Task: estimate the r²SCAN molecular dynamics result for the recoil ejection of W from the surface of clean W(110) (11.18 eV of kinetic energy imparted along the outward normal to the outermost W, bound to the surface by 10 W–W bonds, 0.85 nm² supercell at 0 K, one MD run).
Answer: perpendicular kinetic energy E⊥ of W at 15.94 fs 10.00 eV, perpendicular kinetic energy E⊥ of W at 33.28 fs 8.29 eV, perpendicular kinetic energy E⊥ of W at 49.12 fs 6.75 eV, perpendicular kinetic energy E⊥ of W at 70.85 fs 4.85 eV, perpendicular kinetic energy E⊥ of W at 96.8 fs 3.26 eV and perpendicular kinetic energy E⊥ of W at 123.11 fs 2.20 eV